Calculated properties

wurtzite GaN (space group P63mc), S on N's site next to a vacancy of Ga, charge 0, spin 1, about C1 symmetry, nucleus: Ga with 4 N at 1.92 to 1.95 Å, 1.94 Å from the atom with the most spin / r2SCAN on HSE06 geometries / ⁶⁹Ga quadrupole coupling constant 11.6 MHz / net unpaired spin inside the atomic Voronoi polyhedron -0.005 electrons